Simulation summary

rhombohedral Pd2Te3 (11-20) surface (R-3), film thickness 10.6 Å by MACE-MPA-0 (machine-learned potential) => surface energy 0.33 J/m²
monoclinic Zn3Ni7 (100) surface (C2/m), film thickness 12.4 Å by optB88-vdW => magnetic moment 0.19 μB per atom
hexagonal CoFeSi (P-62m), neutral antisite iron on the cobalt sublattice (Fe_Co), vs. pure elements, 27 atoms/cell by DFT (PBEsol) => formation energy 0.21 eV
monoclinic Ga2TeS (C2/m), atomically thin sheet, 1-layer by LDA (VWN) => electron effective mass 0.19 electron masses
tetragonal NiNb4P (P4/mcc), neutral oxygen at an interstitial site (O_i), periodic cell with 24 atoms by DFT (PBEsol) => density of states within about 0.4 eV of the Fermi level 0.771 states/eV per atom
PtPd2Ag3 (P-3m1) by SOGGA => shear modulus (Hill average) 53.86 GPa, Young's modulus (Hill average) 146.7 GPa, elastic constant C11 275.6 GPa, elastic constant C12 135.5 GPa, elastic constant C13 122.1 GPa, elastic constant C33 279.7 GPa
rhombohedral In2Ni2Mg3 (R-3m), neutral vacant indium site (Va_In), vs. pure elements, 28 atoms/cell by PET-OMat-S (machine-learned potential) => formation energy 1.64 eV
monoclinic HfS3 (P21/m) by HSE06+D3(BJ) => theoretical widest gap near the Fermi level 1.873 eV, theoretical gap between filled and empty levels 1.873 eV; vs observed: optical gap 2.8 eV (ZrSe3 type, optical absorption)
monoclinic Ni2LaO4 (C2/c), magnesium on the lanthanum site (Mg_La), 1 out of 4 by r2SCAN meta-GGA => substitution energy 4.02 eV
trigonal SnSrTeO6 (P312), indium on the tin site (In_Sn), 1 out of 6 by r2SCAN meta-GGA => net spin moment of the cell 1 μB, largest spin moment on one atom 0.109 μB
tetragonal Al4PAs2Sb (100) surface (I-42m), film thickness 5.7 Å by r2SCAN meta-GGA => electron affinity 4.78 eV
linzhiite (FeSi2), (001) face, film thickness 10.2 Å by DFT (PBEsol) => density of states within about 0.2 eV of the Fermi level 0.515 states/eV per atom
Pt2AuGa2 (P4/mbm), (100) surface, 7.4 Å film by MS-B86bl => density of states within about 0.2 eV of the Fermi level 0.334 states/eV per atom
hexagonal GaAuZr (11-20) surface (P63mc), film thickness 6.5 Å by optPBE-vdW => density of states within about 0.2 eV of the Fermi level 0.970 states/eV per atom
orthorhombic SnGa7Ba2 (C222), germanium on the gallium site (Ge_Ga) (site 3 of 5), 1 out of 21 by r2SCAN meta-GGA => density of states within about 0.4 eV of the Fermi level 0.260 states/eV per atom
orthorhombic Ga4Sb3As (Amm2) by r2SCAN meta-GGA => energy of mixing from GaAs and GaSb in the P42/mnm structure 23.30 meV/atom
trigonal TeP2O6F2 (P-3), neutral oxygen self-interstitial (O_i), periodic cell with 33 atoms by DD-PBE0 => theoretical widest gap near the Fermi level 6.522 eV, theoretical gap between filled and empty levels 6.522 eV
tetragonal HgPd5Se (P4/mmm) by PBEsol+DMFT => largest lasting moment of a d shell in the paramagnet 0.023 μB, largest instantaneous moment of a d shell 0.680 μB, mass enhancement of the quasiparticles 1.055
Mg3CdZn3O7 (Cm), neutral Zn vacancy (site 2 of 3), 28-atom cell by HSE06 hybrid DFT => theoretical widest gap near the Fermi level 1.101 eV, theoretical gap between filled and empty levels 0.540 eV, net spin moment of the cell 2 μB, largest spin moment on one atom 0.662 μB
Mg2Ga (P63/mmc), (0001) surface, 7.2 Å film by WC (remark: doubtful) => density of states within about 0.2 eV of the Fermi level 0.510 states/eV per atom
tetragonal Cu3PdPt2 (P4/mmm) by GAM => density of states within about 0.4 eV of the Fermi level 0.924 states/eV per atom
Rh3Ga4 (R-3m) by r2SCAN+SOC => density of states within about 0.4 eV of the Fermi level 0.414 states/eV per atom
monoclinic NiIrSe4 (C2/m), tellurium on the selenium site (Te_Se) (next to 2 Ir and 1 Ni), 1 out of 24 by HSE06+D3(BJ) => substitution energy 0.19 eV
rhombohedral AlGaFe3 (R-3m) by SevenNet-0 (machine-learned potential) => bulk modulus 115 GPa